[r2SCAN+rVV10] Y4AsTe3 in #65: states at the Fermi level = 0.42 per eV per atom
[r2SCAN] Li5NAt2 in #71: electron mass (along a) = 0.25 m_e, electron mass (along b) = 0.27 m_e, electron mass (along c) = 0.29 m_e
[r2SCAN] LaY2In9 in #123: states at the Fermi level per eV per atom of its element (La 5d) = 0.54, states at the Fermi level per eV per atom of its element (La 4f) = 0.16, states at the Fermi level per eV per atom of its element (Y 4d) = 0.56, states at the Fermi level per eV per atom of its element (In 5s) = 0.11, states at the Fermi level per eV per atom of its element (In 5p) = 0.28
[r2SCAN+rVV10] anti-K2NiF4-type Ca4Sb2O: gap slope with pressure = -33.1 meV/GPa, computed gap slope with log volume = 1.83 eV, computed least direct gap slope with log volume = 1.40 eV, hydrostatic bulk modulus = 55.3 GPa